First-principles data

formula; symmetry; functional; remark; total-energy difference E − E_Pnnm [meV per atom]
cobalt diantimonide; Pa-3; PBE; doubtful: it includes the strain energy of another functional's geometry; 142.7